Calculated properties

Within DFT-PBEsol, Si3GeO8 in C2 (remark: doubtful: it includes the strain energy of another functional's geometry) is found to have a mixing enthalpy with respect to P41212 SiO2 and P41212 GeO2 of 6.580 meV atom⁻¹.